[a mean-field microkinetic model on optB88-vdW//rev-vdW-DF2 (worse than guessing on published processes)] platinum thermal ALD on the Pt(111) surface by alternating PtF6 and SiH4 pulses, doses: 10 Pa for 2 s then 100 Pa for 10 s, with 5 s purges (remark: this model missed its lab check; some by-products' volatility is assumed; saturation is unsure, as dense layers rebuild the surface): highest temperature of the ALD window (scanned from 50 to 400 °C) = 400 °C